{"formula": "PtPdTe₄", "sg": "No. 14", "case": "neutral Pd_{Pt} defect, 24 atoms per supercell, pure elements as reference", "xc": "LDA", "remark": "doubtful: it includes the strain energy of another functional's geometry", "defect formation energy [eV]": -0.2}
{"formula": "hafnium ditelluride (HfTe₂)", "sg": "No. 164", "case": "neutral Hᵢ defect, supercell of 27 atoms, under hafnium-rich conditions", "xc": "PBE", "remark": "doubtful: it includes the strain energy of another functional's geometry", "defect formation energy [eV]": 0.5}
{"formula": "GeSi5", "sg": "P-3m1", "case": "neutral Ge-on-Si antisite (site 1 of 5), 48-atom cell, Ge-rich", "xc": "PET-OMat-S (machine-learned potential)", "defect formation energy [eV]": 0.1}
{"formula": "cadmium diarsenide (CdAs₂)", "sg": "No. 98", "case": "neutral Cdᵢ defect, supercell of 24 atoms, under arsenic-rich conditions", "xc": "SevenNet-l3i5 (machine-learned potential)", "defect formation energy [eV]": 0.6}
{"formula": "In₂GaP₃", "sg": "No. 156", "case": "neutral Pᵢ defect, 24 atoms per supercell, pure elements as reference", "xc": "PBE", "remark": "doubtful: it includes the strain energy of another functional's geometry", "defect formation energy [eV]": 2.9}
{"formula": "CrSBr", "sg": "Pmmn", "case": "neutral Cr vacancy, 36-atom cell, from the pure elements", "xc": "r²SCAN+rVV10", "defect formation energy [eV]": 5.0}
{"formula": "WReO₆", "sg": "No. 123", "case": "neutral V_{Re} defect, 32 atoms per supercell, pure elements as reference", "xc": "PBE", "defect formation energy [eV]": 12.5}
{"formula": "LuTe₂", "sg": "No. 129", "case": "neutral Luᵢ defect, supercell of 24 atoms, under tellurium-rich conditions", "xc": "PBEsol", "defect formation energy [eV]": 5.3}
{"formula": "ordered W₀.₇₅Mo₀.₂₅Si₂", "sg": "No. 10", "case": "neutral V_{Si} defect (site 1 of 4), 24 atoms per supercell, pure elements as reference", "xc": "PBEsol", "defect formation energy [eV]": 3.1}
{"formula": "Bi₂GeO₅", "sg": "No. 36", "case": "neutral V_{O} defect (1-fold site), 32 atoms per supercell, pure elements as reference", "xc": "r²SCAN", "defect formation energy [eV]": 3.1}
{"formula": "Ti4CN", "sg": "Cmmm", "case": "neutral C vacancy, 24-atom cell, from the pure elements", "xc": "PET-OMAD-S (machine-learned potential)", "defect formation energy [eV]": 2.7}
{"formula": "ordered AlAs₀.₅Sb₀.₅", "sg": "No. 160", "case": "neutral Oᵢ defect, 28 atoms per supercell, pure elements as reference", "xc": "PBEsol", "defect formation energy [eV]": -2.1}
{"formula": "ordered Sr₂Au₂As₀.₅P₀.₅Bi", "sg": "No. 44", "case": "neutral P_{Au} defect (next to 2 As and 1 P), 24 atoms per supercell, pure elements as reference", "xc": "PBEsol", "remark": "doubtful", "defect formation energy [eV]": 0.9}
{"formula": "ordered Sn₀.₃₇₅Ge₀.₆₂₅", "sg": "No. 156", "case": "neutral V_{Sn} defect (next to 4 Sn), supercell of 32 atoms, under tin-rich conditions", "xc": "PET-MAD-S 1.6 (machine-learned potential)", "defect formation energy [eV]": 0.7}
{"formula": "K₄ZnP₂", "sg": "No. 166", "case": "neutral V_{Zn} defect, 28 atoms per supercell, pure elements as reference", "xc": "MACE-MPA-0 (machine-learned potential)", "defect formation energy [eV]": 1.5}
{"formula": "Ga₂AlN₃", "sg": "No. 44", "case": "neutral V_{Al} defect, 30 atoms per supercell, pure elements as reference", "xc": "optB86b-vdW", "remark": "doubtful: it includes the strain energy of another functional's geometry", "defect formation energy [eV]": 9.4}
{"formula": "WMoS3Te", "sg": "P3m1", "case": "neutral W-on-Mo antisite (site 2 of 2), 48-atom cell, from the pure elements", "xc": "PBE+D3(BJ)", "defect formation energy [eV]": 0.2}
{"formula": "ZrO2", "sg": "Pbcn", "case": "neutral O vacancy, 24-atom cell, Zr-rich", "xc": "PBE", "defect formation energy [eV]": 1.4}
{"formula": "ordered GaSe₀.₇₅S₀.₂₅", "sg": "No. 156", "case": "neutral V_{Se} defect (site 2 of 3), 32-atom supercell at +2% equibiaxial strain parallel to (0001), pure elements as reservoirs", "xc": "PBE+D3", "remark": "doubtful: it includes the strain energy of another functional's geometry", "defect formation energy [eV]": 3.0}
{"formula": "Hf2TiC3", "sg": "P-3m1", "case": "neutral C interstitial, 24-atom cell, from the pure elements", "xc": "PET-MAD-S 1.6 (machine-learned potential)", "defect formation energy [eV]": 2.7}
{"formula": "Cu₃Au₅", "sg": "No. 139", "case": "neutral Au_{Cu} defect (next to 8 Au and 4 Cu), supercell of 32 atoms, under gold-rich conditions", "xc": "PBEsol", "defect formation energy [eV]": -0.1}
{"formula": "ordered Ge₀.₁₂₅Si₀.₈₇₅", "sg": "No. 146", "case": "neutral V_{Ge} defect, supercell of 32 atoms, under silicon-rich conditions", "xc": "PET-OMAD-S (machine-learned potential)", "defect formation energy [eV]": 2.4}
{"formula": "MnTe", "sg": "Cmc21", "case": "neutral Mn-on-Te antisite, 32-atom cell, Mn-rich", "xc": "PET-OMat-S (machine-learned potential)", "remark": "doubtful", "defect formation energy [eV]": 4.0}
{"formula": "gallium nitride (GaN)", "sg": "No. 186", "case": "neutral Liᵢ defect, in-plane strain: +4.5% biaxial, plane: (0001), cell size: 36 atoms, μ_N at the N-rich limit", "xc": "LDA", "remark": "doubtful: it includes the strain energy of another functional's geometry", "defect formation energy [eV]": 1.0}